Simulation summary

crystal & symmetry & system & method & c-axis lattice thermal conductivity at 300 K from the Boltzmann transport equation with r2SCAN+U [W m-1 K-1] \\
\hline
ZnPt$_3$O$_7$ & No. 31 & temperature: 300 & r²SCAN+U & 23.76 \\
Cu$_3$BO$_3$ (copper(I) borate) & No. 167 & temperature: 300 & r²SCAN+U & 1.31 \\